Q: What does r2SCAN meta-GGA give for Sc2O (space group Fd-3m)?
A: The magnetization M is 0.00 μ_B/atom.

Q: What does r²SCAN+rVV10 give for Pm-3n W(100) grown on Pm-3n Mo3Ge(100)?
A: The work of separation W_sep is 7.01 J m-2, the d_min (film–substrate) is 2.54 Å and the Φ(W) − Φ(Mo3Ge) is 1.15 eV.